crystal  functional  result
protonolysis reaction PtF6(g) + CH3OH(g) → Pt(CH3O)F5(g) + HF(g)  ωB97X-D3(BJ)  length of the reacting Pt–F bond in the first reactant 1.82 Å; Pt–F Mayer bond order in the first reactant (reacting bond) 0.93; atomic charge of Pt in the first reactant from Hirshfeld population analysis 1.05 e; length of the reacting H–O bond in the second reactant 0.96 Å; Mayer bond index for the H-O bond that reacts in the second reactant 0.98
exchange reaction PtF6(g) + Al(CH3)2Cl(g) → PtClF5(g) + Al(CH3)2F(g)  ωB97X-D3(BJ)  length of the reacting Pt–F bond in the first reactant 1.82 Å; Pt–F Mayer bond order in the first reactant (reacting bond) 0.93; atomic charge of Pt in the first reactant from Hirshfeld population analysis 1.05 e; length of the reacting Al–Cl bond in the second reactant 2.11 Å; Mayer bond index for the Al-Cl bond that reacts in the second reactant 1.14; net atomic charge of Al in the second reactant from Hirshfeld analysis 0.58 e